DFT results

With vdW-DF-C09, we obtain for Ga₂Nb₂Hf(100) surface [P4/mbm] (7.0 Å film) a vacuum work function of 3.79 eV.
Calculations on Ga₂Co₄Mn₂C(101) surface [I4/mmm] (8.4 Å film) with r2SCAN (remark: doubtful) yield a vacuum work function of 4.35 eV.
With HSE06, we obtain for AlInMg(100) surface [P4/nmm] (7.7 Å film) a vacuum work function of 3.79 eV.
With HISS, we obtain for the (10-11) surface of CuAl4 [R-3m] (12.1 Å film) a vacuum work function of 4.32 eV.
Calculations on Al₄Np(100) surface [Imma] (8.8 Å film) with SOGGA (remark: not the ground state; doubtful) yield a vacuum work function of 3.72 eV.
Calculations on BiSn₂Au(112̄0) surface [R3̄m] (8.5 Å film) with r2SCAN yield a vacuum work function of 4.30 eV.
With r2SCAN, we obtain for the (001) surface of K3WS4 [I-43m] (19.0 Å film) a vacuum work function of 3.15 eV.
Calculations on Ga₂Y₄N(001) surface [I4/mmm] (22.3 Å film) with LDA yield a vacuum work function of 3.00 eV.
With PBEsol, we obtain for ordered Ba₀.₈Sr₀.₂Zn(110) surface [P4/mmm] (11.2 Å film) a vacuum work function of 2.59 eV.
With r2SCAN+SOC, we obtain for HfBe₂(112̄0) surface [P6/mmm] (15.1 Å film) a vacuum work function of 4.30 eV.
With PBEsol, we obtain for the (11-20) surface of CaLaRh4In2 [P-6m2] (6.8 Å film) a vacuum work function of 3.76 eV.
With r2SCAN+SOC, we obtain for Ag₃Zr₄(100) surface [I4/mmm] (5.0 Å film) a vacuum work function of 3.48 eV.
Calculations on Bi₆AuPd₃Sb₂(0001) surface [R3̄] (4.0 Å film) with r2SCAN (remark: doubtful: the cells may differ in a second way, such as a distortion that only some of them made, so their differences needn't come from the stated change) yield a vacuum work function of 3.95 eV.
Calculations on a sheet of ZrTe₂ [P6₃mc] (1 layer) with r2SCAN+rVV10 (remark: doubtful) yield a vacuum work function of 4.94 eV.
With r2SCAN+rVV10, we obtain for HfNiAs₂(100) surface [P4/nmm] (7.6 Å film) a vacuum work function of 4.68 eV.
With HSE06, we obtain for the (110) surface of BaIn3Bi2 [C2/m] (10.6 Å film) a vacuum work function of 3.40 eV.
With r2SCAN, we obtain for Ru₂ZrSc(110) surface [Fm3̄m] (4.5 Å film) a vacuum work function of 4.13 eV.
With PBEsol, we obtain for Cu₄PdPt₅(101) surface [P4/mmm] (10.8 Å film) a vacuum work function of 5.14 eV.
Calculations on Cu₅Ag(010) surface [Amm2] (3.9 Å film) with HISS yield a vacuum work function of 4.33 eV.
With HSE06, we obtain for a (001) film of YAuSi (about 12 Å thick (on the ordered crystal's own axes), with Gd for the outermost Y) a vacuum work function of 3.06 eV.
Calculations on the (010) surface of Sn5BiSe6 [C2/m] (12.4 Å film) with vdW-DF-C09 yield a vacuum work function of 3.69 eV.
With PBEsol, we obtain for a (100) film of GaPd₂Sr₂ (about 10 Å thick (on the ordered crystal's own axes)) a vacuum work function of 2.74 eV.
With HSE12, we obtain for RuCr₈(110) surface [I4/mmm] (12.1 Å film) a vacuum work function of 4.91 eV.
With PBEsol, we obtain for Mn₃NaO₆(010) surface [C2/m] (12.6 Å film) a vacuum work function of 4.58 eV.